Computed values

Q: What does r²SCAN+rVV10 give for a cluster of 4 W atoms on the bare GaN(10-10) surface (lowest form found, unreacted with the surface) (remark: this method missed its lab check; the intact adatom is only metastable; rests on an intact structure that is metastable against reacting with the surface; the flat form isn't level)?
A: The energy released per atom when isolated adatoms aggregate into the cluster (positive if exothermic) is 1.30 eV and the energy cost of splitting off one atom as an isolated adatom is 2.18 eV.

Q: What does r²SCAN+rVV10 give for a 3-atom Ir cluster on the bare m-ZrO<sub>2</sub>(-111) surface (lowest form found, unreacted with the surface) (remark: this method missed its lab check; rests on an intact structure that is metastable against reacting with the surface)?
A: The energy released per atom when isolated adatoms aggregate into the cluster (positive if exothermic) is 1.60 eV, the energy cost of splitting off one atom as an isolated adatom is 2.56 eV, the excess energy per atom relative to the bulk metal is 2.87 eV and the average binding energy per atom of the supported cluster, free-atom reference (positive = bound) is 4.71 eV.

Q: What does PBEsol give for adsorbed Ir cluster of size n = 3 on Al(111) (lowest form found, including any reaction with the surface) (remark: the same calculation in r2SCAN+rVV10 missed its lab check; it reacts with the surface, and a lower structure may well be missing)?
A: The energy released per atom when isolated adatoms aggregate into the cluster (positive if exothermic) is 0.40 eV.

Q: What does r²SCAN+rVV10 give for Mg_2 adsorbed on F-covered α-cristobalite SiO<sub>2</sub>(101) (4.9 F/nm²) (lowest form found, unreacted with the surface) (remark: this method missed its lab check)?
A: The energy released per atom when isolated adatoms aggregate into the cluster (positive if exothermic) is 0.06 eV, the energy cost of splitting off one atom as an isolated adatom is 0.12 eV, the excess energy per atom relative to the bulk metal is 1.63 eV and the average binding energy per atom of the supported cluster, free-atom reference (positive = bound) is 0.19 eV.

Task: estimate the r²SCAN+rVV10 result for a 6-atom Ag cluster on bare RuAl(110) (lowest form found, unreacted with the surface) (remark: this method missed its lab check; a larger cell may hold a lower, longer shape; the program warned about an electronic state; the slab's magnetism may be an artefact).
Answer: energy released per atom when isolated adatoms aggregate into the cluster (positive if exothermic) 0.34 eV, energy cost of splitting off one atom as an isolated adatom 0.52 eV, excess energy per atom relative to the bulk metal 0.05 eV, average binding energy per atom of the supported cluster, free-atom reference (positive = bound) 3.12 eV, splitting energy into 4-atom + 2-atom adsorbed clusters 0.70 eV and splitting energy into 3-atom + 3-atom adsorbed clusters 0.83 eV

Task: estimate the r²SCAN+rVV10 result for a supported Sb4 cluster on the bare (10-10) facet of ZnO in the wurtzite (B4) structure (lowest form found, unreacted with the surface) (remark: this method missed its lab check; the flat form isn't level).
Answer: energy released per atom when isolated adatoms aggregate into the cluster (positive if exothermic) 0.97 eV, energy cost of splitting off one atom as an isolated adatom 1.39 eV, average binding energy per atom of the supported cluster, free-atom reference (positive = bound) 2.78 eV and splitting energy into 2-atom + 2-atom adsorbed clusters 0.76 eV

Task: estimate the RPBE result for a cluster of 5 Pd atoms on the bare TaC(100) surface (lowest form found, unreacted with the surface) (remark: the same calculation in r2SCAN+rVV10 missed its lab check).
Answer: energy released per atom when isolated adatoms aggregate into the cluster (positive if exothermic) 0.39 eV, energy cost of splitting off one atom as an isolated adatom 0.54 eV, average binding energy per atom of the supported cluster, free-atom reference (positive = bound) 3.02 eV and splitting energy into 3-atom + 2-atom adsorbed clusters 0.72 eV

Q: What does PBEsol give for a 5-atom Sb cluster on TiN(111), with a full layer of F in the places of the next N (lowest form found, unreacted with the surface) (remark: the same calculation in r2SCAN+rVV10 missed its lab check; rests on an intact structure that is metastable against reacting with the surface; an idealized termination)?
A: The energy released per atom when isolated adatoms aggregate into the cluster (positive if exothermic) is 2.46 eV and the energy cost of splitting off one atom as an isolated adatom is 1.80 eV.